Simulation summary

Q: What does PBEsol on HSE06 bands give for electron carriers in ScAlN2 (space group Pmc21) (remark: Along at least one direction, the mobility isn't converged; The power factor isn't converged with the carriers' mesh of wavevectors)?
A: The drift mobility at room temperature is 77 cm2/V·s, the 300 K thermoelectric weighted mobility (μW) is 58 cm2/V·s, the diffusivity at room temperature is 2.0 cm²/s and the momentum relaxation time at room temperature is 35 fs.